Computed values

1. BiPtTe in Pmn21: r2SCAN+rVV10 Fermi-level density of states g(E_F) in the presence of SOC 0.54 per eV per atom